First-principles data

r2SCAN on HSE06 geometries gives F on C's site in C [Fd-3m] (charge 0, spin 3/2, about C3v symmetry, nucleus: C with 4 C at 1.54 to 1.55 Å, 2.52 Å from the atom with the most spin, mean of 3 alike) (remark: a state with opposed spins is lower; not HSE06's ground state) a site spin magnetisation (Voronoi-cell integration) of 0.022 electrons.

DFT (r2SCAN) predicts that tetragonal (P42/nmc) Hf0.5Zr0.5O2 with Ti on 6.25% of the cation sites (clamped to the polar phase's (111) plane at -1% biaxial strain, in its own lowest orientation, one quasi-random Hf15Zr15Ti2O64 cell) (remark: not checked against measurements; the tetragonal cell is distorted, and is tetragonal only on average) has a tr(ε_∞)/3 of 4.89.

r2SCAN+rVV10 predicts that a freestanding (101)-oriented tetragonal Hf₀.₅Zr₀.₅O₂ (P42/nmc) thin film with a thickness of 5 cation layers (indexed on a 3.6 × 3.6 × 5.2 Å cell, Hf and Zr in alternate planes, with 4 HF taken up on each face per 45 Å² cell) (remark: not checked against measurements; it may have no barrier to the lower form; sensitive to the arrangement of H; only metastable) has a separation of cation layers 1 and 2 (layer 1 at the face with the higher vacuum level) of 2.959 Å, a separation of cation layers 2 and 3 (layer 1 at the face with the higher vacuum level) of 2.957 Å, a separation of cation layers 3 and 4 (layer 1 at the face with the higher vacuum level) of 2.957 Å and a separation of cation layers 4 and 5 (layer 1 at the face with the higher vacuum level) of 2.954 Å.

HISS gives an Au interstitial in Si (net spin 1 μB at charge 0 and 0 μB at charge -1, in a metastable form at charge 0) (remark: one charge is never the lowest (negative U); one vibration describes it poorly; from an extrapolated curve; such values missed their lab check) a Huang–Rhys factor in charge state -1, starting from the geometry of charge state 0 of 62.

ωB97M-V//ωB97X-D3(BJ) predicts that the gas-phase dissociation SiMe2(NMe2)⁺ → SiMe(NMe2) + CH3⁺ (remark: not checked against measurements) has a dissociation energy D_0 of 6.37 eV.

r2SCAN+rVV10 gives Y-doped layered hexagonal Al₀.₇₅Sc₀.₂₅N (8.33% of cation sites, layers held flat) (clamped to the wurtzite phase's (0001) plane at 0% biaxial strain, one quasi-random Al32Sc12Y4N48 cell) (remark: not checked against measurements) a unit-cell parameter a of 3.284 Å and a lattice constant c of 4.567 Å.

DD-PBE0 gives an interstitial N2 molecule in amorphous InGaZnO4 of low density (4.75 g/cm³) (at a site beside a void where it rests at charge 0 as an N2 molecule, with N bonded to no metal, and N bonded to no metal, Fermi level at the conduction band minimum, against N2 gas) (remark: a learned potential made the glass; not checked against measurements; without dispersion; one site in one model) an energy of formation for charge state 0 of -0.11 eV.

HSE06//r2SCAN+rVV10 gives the removal of one surface atom as InCl(g) on InP(110) slab, initially bare, with Cl surface coverage of 2.7 atoms per square nanometre (1.47 nm² cell) (remark: not checked against measurements; a rebuilt layer, which a real surface needn't reach; an upper bound) an E_removal (easiest site found, any ligands from the surface) of 2.17 eV.

r2SCAN+rVV10 gives an I atom (in I3Si; bonded to Si; one of 3 alike) of reacted SiI4 (split into I3Si (on O) and I (with no bond to the surface)) on amorphous Al₂O₃ surface at a coverage of 7.2 OH per nm² (coverage 0.90 per nm²) (remark: one small patch, and a learned potential made the glass; the surface is metastable, as it has a lower form; other products may be lower) an I–Si bond length of 2.41 Å and a height above the topmost non-hydrogen atom of the adsorbate-free surface of 0.5 Å.

HSE06 on r2SCAN geometries predicts that interstitial Li at the I2 stacking fault on (0001) in ZnO [P6₃mc, no. 186] (charge +1) (remark: not checked against measurements) has a minimum segregation energy over sites in the planar fault, for the side of the polar fault on which the defect has the lower energy, negative if bound to the fault of -0.274 eV.

r2SCAN+rVV10 predicts that the reaction HfCpCl3 → C5H4Cl3Hf* + H* (by C-H scission; HfCpCl3 = trichloro(cyclopentadienyl)hafnium) at a full inhibitor layer of butanethiol (bound by BuSH → C4H9S* + ½ H2; 5.7 per nm²) on clean (0001) facet of Ru (1.57 nm² cell) (remark: not checked against measurements; from a constrained structure, not a true saddle; the inhibitors move aside, over an unknown barrier) has a TS energy relative to separated reactants of 4.87 eV, an activation barrier relative to the adsorbed state of 5.33 eV and an E_TS(inhibited) − E_TS(uninhibited), each at its best site of 7.38 eV.

r2SCAN+rVV10//rev-vdW-DF2 predicts that MoF on the (110) surface of molybdenum precovered with 6.2 iodine atoms per nm² (1.12 nm² cell) (remark: the same calculation in rev-vdW-DF2 missed its lab check on clean surfaces) has a formation energy w.r.t. Mo(s) + HF(g) + H₂(g) of 0.22 eV and a shift in adsorption energy vs. the clean surface (positive if weaker) of 0.64 eV.

r2SCAN+rVV10 predicts that a C atom (in CH2O2; bonded to H and 2 O, and to C of the surface) of reacted HCOOH (turned into C2H5O2 (with CH3 from the slab, on Si)) on amorphous SiO2 with 2.1 OSiMe3 and 2.1 OH per nm² (coverage 0.69 per nm²) (remark: one small patch, and a learned potential made the glass; the surface is metastable, as it has a lower form; other products may be lower) has a C–H bond length of 1.10 Å, a minimum bond distance r_min(C–O) of 1.40 Å, a longest C-O bond distance of 1.42 Å, a C–C(surface) bond distance of 1.51 Å and a height above the topmost non-hydrogen atom of the adsorbate-free surface of -0.6 Å.

PBE0-D3(BJ) gives the gas-phase reaction TaEt5 → TaEt4 + Et a BDE at 298 K of 211.1 kJ mol⁻¹ and an entropy change of the reaction at 298 K and 1 bar of 239 J/(mol K).

PBEsol ΔSCF on r2SCAN+rVV10 geometries predicts that an F atom (bonded to Mo; one of 3 alike) of intact adsorbed MoF6 on uncovered (110) face of tungsten (coverage 0.88 per nm²) (remark: its lab check passed, but had no case like this; partly dissociated, with a bond stretched by over 18%; at best metastable, as a reacted form is lower) has a F 1s core-level binding energy relative to E_F (calibrated against one experimental peak) of 683.52 eV.

HISS + transition-state theory with r2SCAN prefactors predicts that O-vacancy defect in amorphous In₂O₃ (mean over samples) (remark: a learned potential made the glass; not checked against measurements) has a log10 of the defect diffusion coefficient in cm²/s at 100 °C, with the Fermi level at the CBM and trapping at charge 0 of -18.2, a log10 of the defect diffusion coefficient in cm²/s at 200 °C, with the Fermi level at the CBM and trapping at charge 0 of -14.6, a log10 of the defect diffusion coefficient in cm²/s at 300 °C, with the Fermi level at the CBM and trapping at charge 0 of -12.2 and a log10 of the defect diffusion coefficient in cm²/s at 400 °C, with the Fermi level at the CBM and trapping at charge 0 of -10.6.